Computed values

Task: estimate the r2SCAN meta-GGA result for a Si-for-In substitution neighboring a Mg-for-In substitution in ZB indium(III) phosphide (charge 0, Cs symmetry, local vibrational mode: the 11th highest of 12 found about its light atoms, in a phonon gap) (remark: further local modes may be missing).
Answer: proportion of the vibrational mode's kinetic energy localised on the magnesium of the defect 0.23, squared amplitude of the normalised mass-weighted eigenvector on a P atom 2.51 Å from the defect Mg, larger of 2 such values 0.10, proportion of the vibrational mode's kinetic energy localised on the silicon of the defect 0.07, kinetic energy fraction of the mode localized on an In atom near the defect 0.07, mode KE fraction on one P at 2.51 Å from defect Mg (lower of 2 values) 0.07 and squared amplitude of the normalised mass-weighted eigenvector on a P atom 2.32 Å from the defect Si, larger of 2 such values 0.06

Task: estimate the r2SCAN + T-matrix and Boltzmann transport result for interstitial Al in zinc-blende GaP (space group F-43m) (charge +1, no free-carrier scattering, 1e20 defects/cm³) (remark: this method missed its lab check on dopants that give free carriers; the defect's scattering is probably a little low).
Answer: average rate of phonon scattering by defects at 0.5 THz from bond-stiffness changes alone 0.022 ns⁻¹, average rate of phonon scattering by defects at 1 THz from bond-stiffness changes alone 0.49 ns⁻¹, average rate of phonon scattering by defects at 1.5 THz from bond-stiffness changes alone 6.9 ns⁻¹, average rate of phonon scattering by defects at 2 THz from bond-stiffness changes alone 160 ns⁻¹ and average rate of phonon scattering by defects at 3 THz from bond-stiffness changes alone 94 ns⁻¹

Q: What does ωB97M-V/C-PCM//B3LYP-D4 give for the aqueous oxidation of the Si-Si bond of SiH(NH2)2-SiH3 (a cluster model of silicon-rich nitride) by H2O2 (3 further explicit waters, etchant at 1 mol/L, an alternative to the lowest path found, multistep oxidation) (remark: this method missed its lab check)?
A: The free energy of activation ΔG_act (25 °C, max. rise from reactants or any prior minimum) is 76.0 kJ/mol.

Task: estimate the rev-vdW-DF2 result for an ordered monolayer of the alkyne C8H6 (R-C≡CH → RCC* + ½ H2, R = phenyl) on bare Cu(100) (4.51 molecules per nm², 2 per cell) (remark: this kind of calculation missed its lab check).
Answer: SAM thickness (uncoated surface's top atom to molecules' top atom, H atoms excluded) 5.7 Å

Task: estimate the CCSD(T)//ωB97X-D3(BJ) result for the metathesis reaction TiHBr₃ + BH₃ → TiH₂Br₂ + BH₂Br in the gas phase (remark: not checked against measurements).
Answer: ΔH_rxn at 298 K 117.5 kJ/mol

Q: What does r2SCAN meta-GGA give for Mo_i in amorphous Al₃O₃N (averaged over cells with only the lowest-energy site of each counted) (remark: not checked against measurements; a learned potential made the glass)?
A: The (+4/+2) defect level above the top of the valence band is 0.92 eV, the (+2/+1) defect level above the top of the valence band is 2.05 eV and the (+1/0) defect level above the top of the valence band is 2.74 eV.

Q: What does r2SCAN meta-GGA give for an Y-for-Hf substitution neighboring a N-for-O substitution in orthorhombic HfO₂ (hafnia) (space group Pca2₁) (charge 0, at a 3-fold site of O, C1 symmetry, local vibrational mode: the only one) (remark: may lie within the host's longitudinal optical band)?
A: The proportion of the vibrational mode's kinetic energy localised on the nitrogen of the defect is 0.58 and the modal KE fraction (O neighbour, 1.55 Å from defect N) is 0.25.

Q: What does RPBE on r2SCAN geometries give for V substituting for Ru in amorphous Ru₅₀Zr₅₀ (average over sites) (remark: not checked against measurements; a learned potential made the glass; some hops differ from the host atom's; sites were chosen for an easy hop of the host's atom)?
A: The E_bind to an adjacent Ru vacancy (> 0 for attraction) is -0.28 eV.

Task: estimate the HSE06 hybrid DFT result for the S vacancy neighboring an Al-for-Zn substitution in zinc-blende ZnS (global-minimum configuration found for each charge state) (remark: the pair may not be bound; not checked against measurements).
Answer: (+3/+1) defect level above the top of the valence band 1.14 eV, pressure coefficient of the energy separation from the VBM up to the (+3/+1) level -113 meV/GPa and d(E_C − E_T)/dp, +3/+1 level 176 meV/GPa

Q: What does RPBE on r2SCAN+rVV10 geometries give for the Mo(110)/w-Al₀.₆₇Sc₀.₃₃N(0001)/Mo(110) capacitor in short circuit (8 cation planes thick, ordered alloy with zigzag chains of the rarer cation, bcc Mo strained to fit the film, single domain, with 1/3 F added for each outermost cation at its top interface) (remark: not checked against measurements; an interface reacted)?
A: The shift in the average of the top and bottom electron barriers on switching the polarization from down to up is -0.04 eV and the ΔE (P_up state minus P_down state) is -0.29 J m-2.

Task: estimate the rev-vdW-DF2 result for the band of the antisymmetric Si-C stretch of CH3 bonded to Si (mixed with the rock of CH3 bonded to Si; 2 modes per cell) at the reacting site after the step O-H* + SiMe3(NMe2) → O-SiMe3* + HNMe2 on Si₀.₅Ge₀.₅(100) surface with OH on the dimer Si and H on the dimer Ge, in a zigzag pattern along each row (cell area 1.2 nm²) (remark: one random arrangement of the alloy; the product may have lower forms).
Answer: intensity-weighted harmonic frequency ΣI_iω_i/ΣI_i 682 cm-1

Task: estimate the r2SCAN+rVV10 result for a gain peak (mostly the up-and-down vibration of H bonded to three Mo) in the infrared difference spectrum (after less before, reacting groups only, field normal to the surface, 20 cm-1 line width) of the step Me* → CH2* + H* (earlier: Me is adsorbed alone) on pristine Mo(110) slab (cell area 1.1 nm²) (remark: such values missed their lab check in r2SCAN+rVV10; the product may have lower forms).
Answer: harmonic vibrational frequency 1224 cm-1

Q: What does r2SCAN on HSE06 geometries give for Tc on Zr's site in monoclinic ZrO2 (space group P21/c) (charge +1, spin 1, about C1 symmetry, nucleus: O with 1 Tc at 2.13 Å, 3 Zr at 2.20 to 2.31 Å and 1 O at 2.42 Å, 2.13 Å from the atom with the most spin)?
A: The electric quadrupole interaction constant eQV_zz/h of O-17 is -4.18 MHz and the spin-up minus spin-down electron count in the atom's Voronoi cell is 0.002 electrons.

Task: estimate the r2SCAN+rVV10 result for the etch step (*O)2SiF2 + ClF3(g) → (*O)SiF3 + *OClF2 (ClF3 breaking the Si-O back bond; once the site has reacted with 1 HF) on SiO₂ (amorphous, OH surface density 4.1/nm²) (1.45 nm² slab cell, reaction at the Si with starting bonds of 1.57 and 1.58 Å to F and 1.60 and 1.61 Å to O, of which the 1.61 Å one is cleaved) (remark: one patch of a glass that a learned potential made; one site of one small amorphous model; the surface is metastable, as it has a lower form).
Answer: outward dipole moment of the cell with the products adsorbed, relative to the unreacted surface -0.14 e Å

Q: What does HSE06 hybrid DFT give for a H interstitial defect in ordered Hf₀.₅Zr₀.₅O₂ (space group Cmmm) (μ_i = μ_i(pure element) for every species) (remark: a lower state may be missing; not checked against measurements)?
A: The formation energy for E_F in the middle of the band gap is -0.15 eV.

Q: What does RPBE//rev-vdW-DF2 give for HI adsorbed on Ir(111) precovered with 13.6 F per nm² (1.03 nm² cell) (remark: the same calculation in rev-vdW-DF2 missed its lab check on clean surfaces; an adsorbed state may be short-lived)?
A: The ΔE_ads (negative for stable adsorption) is -0.55 eV.

Task: estimate the result of a mean-field microkinetic model on RPBE//rev-vdW-DF2 (worse than guessing on published processes) for thermal ALD MoSi₂ from MoO₂Br₂ + SiHCl₃ + H₂ (in that order) on Mo/Si-terminated tetragonal MoSi₂(110) (doses: 10 Pa for 2 s then 100 Pa for 10 s then 100 Pa for 10 s, with 5 s purges) (remark: this model missed its lab check; some by-products' volatility is assumed; etching, with solid SiO2 favoured; that may be false, as this functional puts deposition too far uphill; etching may be this functional's error).
Answer: net Mo loading per cycle at T = 400 °C -0.55 atoms/nm² and net Si loading per cycle at T = 400 °C -1.1 atoms/nm²

Task: estimate the rev-vdW-DF2 result for the reaction CNH2* → CNH* + H* on Al/Cu-terminated θ-CuAl2(101) (remark: this method missed its lab check).
Answer: barrier height from the adsorbed reactant to the transition state 0.98 eV

Q: What does PBEsol ΔSCF on r2SCAN+rVV10 geometries give for a C atom (bonded to H and 2 C, and to 2 Co of the surface; one of 2 alike) of intact adsorbed RuCp2 on pristine cobalt (0001) substrate (coverage 1.19 × 10¹⁴ cm⁻²) (remark: not checked against measurements; partly dissociated, with a bond stretched by over 18%; at best metastable, as a reacted form is lower)?
A: The E_B(C 1s) + Φ(adsorbate-free surface) − E_B(C 1s, C bonded to H, 2 C and Ru in RuCp2 gas) is -0.69 eV.

Q: What does PBEsol on HSE06 geometries give for Cu on Si's site in 3C-SiC (space group F-43m) (3C polytype, charge -2, spin 1/2, about C1 symmetry, nucleus: Cu with 4 C at 2.01 to 2.04 Å, part of the defect and with the most spin) (remark: not checked against measurements)?
A: The nuclear quadrupole coupling constant e²qQ/h of ⁶³Cu is 10.7 MHz.

Q: What does r2SCAN on HSE06 geometries give for a Mn-for-Sn substitution in rutile stannic oxide (space group P4₂/mnm) (charge 0, spin 3/2, about D2h symmetry, nucleus: O with 3 Sn at 2.05 to 2.07 Å, 3.8 Å from the atom with the most spin, mean of 4 alike)?
A: The electric quadrupole interaction constant eQV_zz/h of O-17 is 6.31 MHz and the spin-up minus spin-down electron count in the atom's Voronoi cell is 0.005 electrons.

Task: estimate the rev-vdW-DF2//r2SCAN+rVV10 result for the reaction O-H* + O-GaEt2* → (O)2GaEt* + C2H6 (later ligand exchange; following O-H* + GaEt3 → O-GaEt2* + C2H6; the grafted Ga is bonded to two O of the surface) on amorphous InGaZnO₄ with 6.9×10¹⁴ OH/cm² (1.16 nm² surface cell) (remark: not checked against measurements; includes a rearrangement after desorption; one patch of a glass that a learned potential made).
Answer: E_des of the gaseous product -0.95 eV

Task: estimate the DFT (PBEsol) result for the band of the Hf-Cl stretch of Cl bonded to Hf (one mode per cell) at the reacting site after the step HfCl4 → HfCl3* + Cl* on clean β-Ga₂O₃(010) surface (cell area 1.4 nm²) (remark: not checked against measurements; other bonds also changed, which the equation doesn't show; the product may have lower forms; rough, from few k-points).
Answer: IR intensity per cell summed over both in-plane directions 13 km/mol

Task: estimate the rev-vdW-DF2//r2SCAN+rVV10 result for a neutral N atom on Si's site in clean Si(001)-2×1 with +1.5% in-plane biaxial strain (2.44 nm² surface cell) (remark: r2SCAN+rVV10 missed its lab check; includes a rearrangement of the surface).
Answer: segregation energy to the first (top) atomic layer from the 9th (negative = energetically favored) -2.25 eV, segregation energy from layer 9 to layer 3 (between dimer rows), negative if favorable 0.22 eV, energy of the atom in the third layer under a dimer row relative to the ninth layer -1.45 eV, E(layer 4, between dimer rows) − E(layer 9) 0.05 eV, E_seg(9→4), site below a dimer row, negative = favourable -1.56 eV and segregation energy from the ninth to the sixth atomic layer, negative if favourable -0.11 eV

Q: What does HSE06 on r2SCAN+rVV10 geometries give for wurtzite AlN with Zn on 16.7% of the cation sites and Hf on 16.7% of the cation sites ((0001) film at 0% biaxial strain, one quasi-random Al32Zn8Hf8N48 cell, uniform polarization reversal through the layered hexagonal structure) (remark: not checked against measurements)?
A: The ΔE_sw (switching barrier) is 322.0 meV per formula unit.

Task: estimate the HSE06 hybrid DFT result for a Mn-for-Al substitution in wurtzite aluminum nitride (charge -1, spin 5/2, about C3v symmetry, nucleus: Al with 4 N at 1.84 to 1.91 Å, 3.12 Å from the atom with the most spin, mean of 6 alike) (remark: the isotropic part lacks core polarization).
Answer: isotropic ²⁷Al HFCC 2.72 MHz and ²⁷Al anisotropic hyperfine constant b (A∥ = a + 2b) 0.60 MHz

Q: What does r2SCAN+rVV10 give for the removal of one surface atom as GeBr2(g) on Ge(111), with one H on each top Ge atom, after replacing 7.2 H per nm² by Br (1.25 nm² cell) (remark: not checked against measurements; an upper bound)?
A: The lowest-energy removal cost among the sites examined, any ligands taken off the surface is 3.94 eV.

Q: What does r2SCAN+rVV10 give for one Na atom on free-standing monolayer 1H-MoSe2 with a vacancy of one Mo and all its six Se neighbours (at the transition state for passing through)?
A: The atom-to-midplane distance of the sheet is 0.00 Å, the Bader charge of Na is 0.79 e, the atomic moment of sodium by Hirshfeld analysis is 0.02 μ_B, the total spin magnetic moment is 1 μ_B, the shortest Na-Mo distance is 3.22 Å and the deformation energy of the sheet is 0.13 eV.

Task: estimate the ωB97M-V//ωB97X-D3(BJ) result for the gas-phase dissociation Co(MeCp)(chd)⁻ → Co(chd) + MeCp⁻ (chd: 1,3-cyclohexadiene) (remark: not checked against measurements; the double hybrid and the other functionals disagree; a ground state's spin is unsure).
Answer: energy of dissociation at 0 K 2.65 eV

Q: What does r2SCAN meta-GGA give for F on O's site in amorphous Ga-Zn oxide (Ga:Zn = 5:1) (charge -1, as a fluoride ion, with two electrons trapped near it, with F bonded to Zn at 1.96 Å, Ga at 2.08 Å) (remark: a learned potential made the glass; the ion has left its site, so it's more like an interstitial near a neutral vacancy)?
A: The highest harmonic frequency from a partial Hessian of the defect atoms only is 414 cm-1 and the q_Bader of that F is -0.81 e.

Task: estimate the HSE06 hybrid DFT result for Hf on Al's site next to Hf on Al's site in θ-Al2O3 (space group C2/m) (in its lowest form at each charge) (remark: the pair may not be bound; the supercell may bias an open shell's anisotropy; its two charges lie on unlike sites or axes; not checked against measurements).
Answer: Fermi level above E_V at which the stable charge state changes between +2 and +1, for a hydrostatic volume change of -1.5% 4.749 eV, Fermi level above E_V at which the stable charge state changes between +2 and +1, for a hydrostatic volume change of +1.5% 4.730 eV, ε(+2/+1) − E_VBM at -2% biaxial (001) strain 4.601 eV, ε(+2/+1) − E_VBM at +2% biaxial (001) strain 4.864 eV, (+2/+1) charge transition level above the VBM at -1% strain under uniaxial stress along [100] 4.743 eV and (+2/+1) charge transition level above the VBM at +1% strain under uniaxial stress along [100] 4.735 eV

Task: estimate the rev-vdW-DF2//r2SCAN+rVV10 result for the reaction Fe* + 2 HCl(g) + CO(g) → FeCl2(CO)(g) + H2(g) at the added Fe atom (originally bonded to 4 Fe) on Fe(110) with one atom added on the surface (1.44 nm² surface cell) (remark: not checked against measurements).
Answer: ΔE_overall per atom removed -0.78 eV